At the PBE0-D3(BJ)//ωB97X-D3(BJ) level, the gas-phase dissociative electron attachment e⁻ + Sn(MeCp)2 → Sn(MeCp) + MeCp⁻ (remark: not checked against measurements) shows a 0 K thermochemical limit for the reaction of 1.08 eV.
According to B2GP-PLYP-D3(BJ)//ωB97X-D3(BJ), the gas-phase ion-pair formation e⁻ + CoCp(py) → Co(py)⁺ + Cp⁻ + e⁻ (py: pyridine) (remark: not checked against measurements) has a 0 K thermochemical limit for the reaction of 7.33 eV.
According to B2GP-PLYP-D3(BJ)//ωB97X-D3(BJ), the gas-phase ion-pair formation e⁻ + ScPhCl2 → ScCl2⁺ + Ph⁻ + e⁻ (remark: not checked against measurements) has a 0 K thermochemical limit for the reaction of 9.65 eV.
At the ωB97M-V//ωB97X-D3(BJ) level, the gas-phase dissociative ionization e⁻ + P(NHMe)3 → P(NHMe)2⁺ + NHMe + 2 e⁻ (remark: not checked against measurements) shows a 0 K thermochemical limit for the reaction of 8.76 eV.
At the r2SCAN-D4//ωB97X-D3(BJ) level, the gas-phase dissociative ionization e⁻ + ScCp2H → ScCpH⁺ + Cp + 2 e⁻ (remark: not checked against measurements) shows a 0 K thermochemical limit for the reaction of 10.14 eV.
At the ωB97M-V//ωB97X-D3(BJ) level, the gas-phase dissociative electron attachment e⁻ + Cu(nacnac)(PF3) → Cu(nacnac) + PF3⁻ (nacnac: N,N'-dimethyl-2,4-pentanediiminato) (remark: not checked against measurements) shows a 0 K thermochemical limit for the reaction of 1.54 eV.
According to r2SCAN-D4//ωB97X-D3(BJ), the gas-phase dissociative ionization e⁻ + Co(MeCp)(chd) → Co(chd)⁺ + MeCp + 2 e⁻ (chd: 1,3-cyclohexadiene) (remark: not checked against measurements) has a 0 K thermochemical limit for the reaction of 10.51 eV.
According to ωB97M-V//ωB97X-D3(BJ), the gas-phase dissociative electron attachment e⁻ + Te(OiPr)2 → Te(OiPr) + OiPr⁻ (remark: not checked against measurements) has a 0 K thermochemical limit for the reaction of 0.69 eV.
At the ωB97M-V//ωB97X-D3(BJ) level, the gas-phase ion-pair formation e⁻ + Hf(NMe2)2(OH)2 → Hf(NMe2)(OH)2⁻ + NMe2⁺ (rearranged) + e⁻ (remark: not checked against measurements) shows a 0 K thermochemical limit for the reaction of 9.40 eV.
At the CCSD(T)//ωB97X-D3(BJ) level, the gas-phase EI fragmentation pathway NbCl4(NCO) + e⁻ → [NbCl4]⁺ + NCO + 2e⁻ (remark: not checked against measurements; some of this molecule's thresholds have a large triples correction) shows a 0 K thermochemical limit for the reaction of 10.96 eV.
At the PBE0-D3(BJ)//ωB97X-D3(BJ) level, gas-phase e⁻ + LaCl3(tetrahydrofuran) → LaCl2(tetrahydrofuran)⁺ + Cl + 2 e⁻ (thf: tetrahydrofuran) (remark: not checked against measurements) shows a 0 K thermochemical limit for the reaction of 10.42 eV.
According to ωB97M-V//ωB97X-D3(BJ), the gas-phase dissociative ionization e⁻ + MoO2H(iPr-amd) → Mo(O)H(iPr-amd)⁺ + O + 2 e⁻ (iPr-amd: N,N'-diisopropylacetamidinato) (remark: not checked against measurements) has a 0 K thermochemical limit for the reaction of 12.68 eV.
At the r2SCAN-D4//ωB97X-D3(BJ) level, the gas-phase dissociative ionization e⁻ + MnCp(CO)2(OH2) → MnCp(CO)2 + H2O⁺ + 2 e⁻ (remark: not checked against measurements; the double hybrid and the other functionals disagree; a ground state's spin is unsure) shows a 0 K thermochemical limit for the reaction of 13.07 eV.
According to r2SCAN-D4//ωB97X-D3(BJ), the gas-phase ion-pair formation e⁻ + Zr(OMe)4(NCMe) → Zr(OMe)3(NCMe)⁺ + OCH3⁻ + e⁻ (NCMe: acetonitrile) (remark: not checked against measurements) has a 0 K thermochemical limit for the reaction of 7.17 eV.
At the B2GP-PLYP-D3(BJ)//ωB97X-D3(BJ) level, the gas-phase dissociative ionization TiCl3(hmds) + e⁻ → TiCl3 + hmds⁺ (rearranged) + 2 e⁻ (hmds: bis(trimethylsilyl)amido) (remark: not checked against measurements) shows a 0 K thermochemical limit for the reaction of 9.70 eV.
According to PBE0-D3(BJ)//ωB97X-D3(BJ), the gas-phase ion-pair formation e⁻ + Ti(NMe2)3(SMe) → Ti(NMe2)3⁺ + SMe⁻ + e⁻ (remark: not checked against measurements) has a 0 K thermochemical limit for the reaction of 7.23 eV.
According to r2SCAN-D4//ωB97X-D3(BJ), the gas-phase dissociative ionization e⁻ + SnMe2(NMe2) → SnMe2 + NMe2⁺ (rearranged) + 2 e⁻ (remark: not checked against measurements) has a 0 K thermochemical limit for the reaction of 7.57 eV.
At the PBE0-D3(BJ)//ωB97X-D3(BJ) level, the gas-phase dissociative electron attachment e⁻ + NbF5(NHMe2) → NbF4(NHMe2)⁻ + F (remark: not checked against measurements; a ground state's spin is unsure) shows a 0 K thermochemical limit for the reaction of 4.79 eV.
According to PBE0-D3(BJ)//ωB97X-D3(BJ), the gas-phase ion-pair formation e⁻ + NEtMe2 → NMe2⁺ (rearranged) + C2H5⁻ + e⁻ (parent molecule: ethyldimethylamine) (remark: not checked against measurements) has a 0 K thermochemical limit for the reaction of 9.38 eV.
At the ωB97M-V//ωB97X-D3(BJ) level, the gas-phase dissociative electron attachment e⁻ + YCp2(SiH3) → YCp2⁻ + SiH3 (remark: not checked against measurements; spin-contaminated) shows a 0 K thermochemical limit for the reaction of 2.61 eV.
At the CCSD(T)//ωB97X-D3(BJ) level, the gas-phase dissociative electron attachment e⁻ + MoCl3(NMe2) → MoCl3⁻ + NMe2 (remark: not checked against measurements; a large triples correction) shows a 0 K thermochemical limit for the reaction of 0.49 eV.
According to r2SCAN-D4//ωB97X-D3(BJ), the gas-phase dissociative ionization e⁻ + CrO2(NMe2)2 → CrO(NMe2)2⁺ + O + 2 e⁻ (remark: not checked against measurements; the double hybrid and the other functionals disagree) has a 0 K thermochemical limit for the reaction of 12.26 eV.
At the PBE0-D3(BJ)//ωB97X-D3(BJ) level, the gas-phase dissociative ionization e⁻ + BMe2(CH2Ph) → BMe(CH2Ph) + CH3⁺ + 2 e⁻ (remark: not checked against measurements) shows a 0 K thermochemical limit for the reaction of 14.31 eV.
At the B2GP-PLYP-D3(BJ)//ωB97X-D3(BJ) level, the gas-phase dissociative electron attachment e⁻ + PtMe3(NH2) → PtMe2(NH2) + CH3⁻ (remark: not checked against measurements) shows a 0 K thermochemical limit for the reaction of 2.10 eV.